Neutral antisite Fe on the Cr sublattice in Fe₂CrCSn (P4/mmm) (relative to the pure elements, supercell of 30 atoms) was studied in r²SCAN, where its formation enthalpy equals 0.26 eV.

Neutral antisite Mg on the Ir sublattice in Mg-Y-Ir compound MgYIr₄ (F-43m) (relative to the pure elements, supercell of 24 atoms) was studied in SevenNet-0 (machine-learned potential), where its formation enthalpy equals 0.02 eV.

A neutral vacancy on the Pb sublattice (site 2 of 6) in SnPb₆S₃Se₄ (P1) (relative to the pure elements, supercell of 28 atoms) was studied in GGA-PBEsol, where its formation enthalpy equals 1.57 eV.

A neutral Sn vacancy (site 2 of 6) in Sn3Ge3Si (Imm2) (28-atom cell, from the pure elements) was studied in rev-vdW-DF2 (remark: doubtful: it includes the strain energy of another functional's geometry), where its formation enthalpy equals 1.21 eV.

Neutral antisite Hg on the Se sublattice (next to 3 Cd and 1 Hg) in lead cadmium mercury selenide PbCd₂Hg₂Se₅ (P1) (relative to the pure elements, supercell of 30 atoms) was studied in HSE (remark: doubtful: it includes the strain energy of another functional's geometry), where its formation enthalpy equals 2.45 eV.

Within SevenNet-l3i5 (machine-learned potential), a neutral vacancy on the Si sublattice (site 1 of 8) in Si₈Ge₃Sn₅ (P1) (relative to the pure elements, supercell of 32 atoms) is found to have a formation enthalpy of 0.64 eV.

Within r²SCAN+rVV10, a neutral vacancy on the Sb sublattice (next to 10 Zr) in zirconium manganese antimonide Zr₁₀MnSb₅ (C2) (relative to the pure elements, supercell of 32 atoms) (remark: doubtful: it includes the strain energy of another functional's geometry) is found to have a formation enthalpy of 4.61 eV.

Within r²SCAN, a neutral N interstitial defect in Ta₃Ti₃C₄Si₂ (P-3m1) (relative to the pure elements, supercell of 48 atoms) is found to have a formation enthalpy of -1.19 eV.

A neutral vacancy on the Zr sublattice in Hf-Zr-Mn compound Hf₃ZrMn₂ (P4/mmm) (relative to the pure elements, supercell of 24 atoms) was studied in SevenNet-l3i5 (machine-learned potential), where its formation enthalpy equals 1.47 eV.

A neutral H interstitial in HfTiGe2O8 (Imm2) (24-atom cell, from the pure elements) was studied in r²SCAN (remark: doubtful), where its formation enthalpy equals 0.51 eV.

Within r²SCAN, a neutral H interstitial defect in tin germanide SnGe₁₃ (R3m) (42-atom cell, Sn-rich growth conditions) (remark: doubtful) is found to have a formation enthalpy of 1.66 eV.

Within GGA-PBEsol, a neutral S vacancy (3-fold site) in AuSbS2 (P-1) (32-atom cell, from the pure elements) is found to have a formation enthalpy of 1.54 eV.

A neutral Ge vacancy in ZrTiGe2Te2 (P4mm) (24-atom cell, from the pure elements) was studied in vdW-DF3-opt2, where its formation enthalpy equals 1.63 eV.

A neutral vacancy on the Hf sublattice (next to 8 Fe) in Hf-Fe-Ni compound Hf₃Fe₂Ni (P4/mmm) (relative to the pure elements, supercell of 24 atoms) was studied in r²SCAN-L (remark: doubtful: it includes the strain energy of another functional's geometry), where its formation enthalpy equals 3.65 eV.

Neutral antisite In on the Ga sublattice (site 2 of 5) in Ba-In-Ga compound Ba₂InGa₇ (P-4m2) (relative to the pure elements, supercell of 30 atoms) was studied in r²SCAN, where its formation enthalpy equals 0.09 eV.

Within vdW-DF-C09, the neutral K self-interstitial in KGeF₃ (P2₁/m) (relative to the pure elements, supercell of 30 atoms) (remark: doubtful: it includes the strain energy of another functional's geometry) is found to have a formation enthalpy of -0.27 eV.